Calculated properties

When Mn on Ga's site in wurtzite GaN [P63mc] (charge -1, spin 5/2, about C3v symmetry, nucleus: Ga with 4 N at 1.90 to 1.96 Å, 3.19 Å from the atom with the most spin, mean of 6 alike) is calculated with r2SCAN on HSE06 geometries (remark: the isotropic part lacks core polarization; in a test radical the isotropic part was over 25% off the all-electron value), the ⁶⁹Ga isotropic hyperfine coupling is 10.3 MHz and the axial hyperfine coupling constant b of ⁶⁹Ga (with A∥ = a + 2b) is 0.53 MHz.

When a defect pair of a Li-on-Zn substitution and H at an interstitial site in InGaZnO₄ [P2/m] (Ga and Zn ordered in rows, charge +1, spin 1/2, about C1 symmetry, nucleus: Ga with 5 O at 1.85 to 2.10 Å, 1.98 Å from the atom with the most spin) is calculated with PBEsol on HSE06 geometries (remark: the isotropic part lacks core polarization), the ⁶⁹Ga isotropic hyperfine coupling is -42.5 MHz and the axial hyperfine coupling constant b of ⁶⁹Ga (with A∥ = a + 2b) is -0.62 MHz.

We ran r2SCAN on HSE06 geometries on F on O's site next to a vacancy of Ga in β-Ga2O3 [C2/m] (charge -1, spin 1/2, on the Ga site with 4 O at a mean 1.84 Å and the O site with 3 Ga at a mean 1.91 Å, about Cs symmetry, nucleus: Ga with 6 O at 1.96 to 2.04 Å, part of the defect, 3.71 Å from the atom with the most spin) (remark: the isotropic part lacks core polarization; in a test radical the isotropic part was over 25% off the all-electron value) and found that its ⁶⁹Ga isotropic hyperfine coupling is -4.77 MHz and its axial hyperfine coupling constant b of ⁶⁹Ga (with A∥ = a + 2b) is 0.38 MHz.

We ran PBEsol on HSE06 geometries on the P vacancy in cubic GaP (charge +2, spin 1/2, about C3v symmetry, nucleus: Ga with 4 P at 2.35 to 2.40 Å, 6.84 Å from the atom with the most spin, mean of 3 alike) (remark: this charge is never the stable one; rough, as it's sensitive to the k-mesh; the isotropic part lacks core polarization) and found that its ⁶⁹Ga isotropic hyperfine coupling is 7.12 MHz and its axial hyperfine coupling constant b of ⁶⁹Ga (with A∥ = a + 2b) is 1.21 MHz.

We ran r2SCAN on HSE06 geometries on an arsenic–gallium divacancy in zincblende GaAs [F4̄3m] (charge +1, spin 1/2, about Cs symmetry, nucleus: Ga with 4 As at 2.44 to 2.48 Å, 2.45 Å from the atom with the most spin, mean of 2 alike) (remark: sensitive to the k-mesh; the isotropic part lacks core polarization; in a test radical the isotropic part was over 25% off the all-electron value) and found that its ⁶⁹Ga isotropic hyperfine coupling is -25.6 MHz and its axial hyperfine coupling constant b of ⁶⁹Ga (with A∥ = a + 2b) is 6.34 MHz.

We ran DD-PBE0 on HSE06 geometries on a Ga-on-Ti substitution in rutile TiO₂ (charge +1, spin 1, about Cs symmetry, nucleus: Ga with 6 O at 1.93 to 2.02 Å, part of the defect, 2.02 Å from the atom with the most spin) (remark: the isotropic part lacks core polarization) and found that its ⁶⁹Ga isotropic hyperfine coupling is -57.9 MHz and its axial hyperfine coupling constant b of ⁶⁹Ga (with A∥ = a + 2b) is -0.27 MHz.